First-principles data

When a nanosheet of ZrSnSe$_{4}$ (on the lattice of ZrSnS4) is calculated with DFT-r2SCAN, the work function φ is 5.83 eV.
We ran DFT (LDA) on a sheet of GeSc2Te4 (-1.2% biaxial strain in its plane) (remark: doubtful) and found that its work function φ is 5.16 eV.
When a nanosheet of TiTaS$_{2}$Te$_{2}$ (+2% biaxial strain in its plane) is calculated with DFT-r2SCAN, the work function φ is 4.82 eV.
When a sheet of Nb2SnMoS8 is calculated with DFT (LDA), the work function φ is 6.16 eV.
We ran PW91 on a nanosheet of TaWSe$_{4}$ (+1% uniaxial strain in its plane, at right angles to a shortest lattice vector) and found that its work function φ is 5.31 eV.
We ran DFT-PBEsol on a nanosheet of MnFeSSe (-1.2% uniaxial strain in its plane, at right angles to a shortest lattice vector) (remark: doubtful) and found that its work function φ is 4.48 eV.
When a nanosheet of TaSnSe$_{4}$ is calculated with DFT-r2SCAN, the work function φ is 5.47 eV.
When a nanosheet of Ta$_{2}$GeO$_{2}$ is calculated with DFT-PBE, the work function φ is 4.94 eV.